Computed values

When Pb4MgS5 in I4 is calculated with r2SCAN, the mean electron effective mass is 0.26 electron masses.

We ran rev-vdW-DF2 on SnBiSbTe4 in P2/m and found that its mean electron effective mass is 0.12 electron masses.

We ran r2SCAN+rVV10 on a two-dimensional crystal of Ge2O3 in R-3 (1 layer thick) and found that its mean electron effective mass is 0.61 electron masses.

When a two-dimensional crystal of Sn4Ge4Se5Te3 in Pm (N = 2 layers) is calculated with r2SCAN+rVV10 (remark: doubtful: the cells may differ in a second way, such as a distortion that only some of them made, so their differences needn't come from the stated change), the mean electron effective mass is 0.32 electron masses.